Calculated properties

Q: What does DFT (r2SCAN) give for interstitial S in Pd [Fm-3m] (under 1 bar each of H2S and H2, if no compound forms) (remark: not checked against measurements; run without spin, though r2SCAN would give the crystal moments)?
A: The log10 of the sulfur solubility (atoms per host atom) at 100 °C is -7.2, the log10 of the sulfur solubility (atoms per host atom) at 400 °C is -5.3 and the log10 of the sulfur solubility (atoms per host atom) at 800 °C is -4.3.

Q: What does DFT (r2SCAN) give for interstitial S (S_i) in cubic Ir [Fm-3m] (under 1 bar of S2, if no compound forms) (remark: not checked against measurements; the small cell strains the interstitial, raising its energy)?
A: The log10 of the sulfur solubility (atoms per host atom) at 100 °C is -66.0, the log10 of the sulfur solubility (atoms per host atom) at 400 °C is -39.0 and the log10 of the sulfur solubility (atoms per host atom) at 800 °C is -26.5.

Task: estimate the r2SCAN+rVV10 on rescaled r2SCAN geometries result for interstitial S (S_i) in cubic IrAl [Pm-3m] (under 1 bar of S2, if no compound forms) (remark: not checked against measurements; the real crystal is probably full of vacancies, unlike this ideal one; the small cell strains the interstitial, raising its energy).
Answer: log10 of the sulfur solubility (atoms per host atom) at 100 °C -88.3, log10 of the sulfur solubility (atoms per host atom) at 400 °C -50.9 and log10 of the sulfur solubility (atoms per host atom) at 800 °C -33.5

Q: What does DFT (r2SCAN) give for one sulfur atom captured by a single vacancy in cubic Cu [Fm-3m] (vacancies in equilibrium, under 1 bar of S2, if no compound forms) (remark: not checked against measurements)?
A: The log10 of the sulfur solubility (atoms per host atom) at 100 °C is -4.9, the log10 of the sulfur solubility (atoms per host atom) at 400 °C is -4.4 and the log10 of the sulfur solubility (atoms per host atom) at 800 °C is -4.0.